Simulation summary

With HSE06 on r2SCAN geometries, we obtain for an O atom (neighbours Ga at 1.84 Å (which has 4 O), Ga at 1.84 Å (4 O), In at 2.50 Å (5 O); 2.35 Å from the defect) at interstitial H (charge -1; as H on metal; nearest metals In at 1.8 Å, In at 1.9 Å, Zn at 2.6 Å, Ga at 2.8 Å and In at 3.4 Å) in amorphous InGaZnO4 with a low mass density of 5.24 g cm⁻³ (remark: such values missed their lab check; a learned potential made the glass; usually not the lowest form at this charge; includes a lasting rearrangement of the glass) a quadrupole coupling C_Q of ¹⁷O of 5.84 MHz and a field-gradient asymmetry η of 0.38.
Calculations on an O atom (bonded to 3 In at 2.10 to 2.26 Å) in amorphous In2O3 (defect-free, quenched sample 2) with HSE06 on r2SCAN geometries (remark: such values missed their lab check; a learned potential made the glass) yield a quadrupole coupling C_Q of ¹⁷O of 5.96 MHz.
Calculations on an O atom (bonded to 1 In, 1 Ga and 2 Zn; 2.86 Å from the defect) at an O vacancy (charge 0; the missing O was bonded to 2 In and 2 Zn; nearest metals Zn at 1.7 Å, In at 2.0 Å, In at 2.1 Å, Zn at 2.4 Å and In at 3.2 Å) in In-Ga-Zn oxide (amorphous, 1:1:2 metal atomic ratio) with LAK on r2SCAN geometries (remark: such values missed their lab check; a learned potential made the glass) yield a quadrupole coupling C_Q of ¹⁷O of -2.87 MHz.
Calculations on an O atom (bonded to 4 Ga; 3.38 Å from the defect) at interstitial H (charge -1; as a hydroxyl; nearest metals Ga at 2.4 Å, Ga at 2.4 Å, Ga at 2.5 Å, Ga at 2.8 Å and Ga at 3.2 Å) in amorphous Ga2O3 with HSE06 on r2SCAN geometries (remark: such values missed their lab check; a learned potential made the glass; metals trap two of the electrons, and in HSE06 such forms are almost never as stable as charge +1; includes a lasting rearrangement of the glass) yield a quadrupole coupling C_Q of ¹⁷O of -3.07 MHz.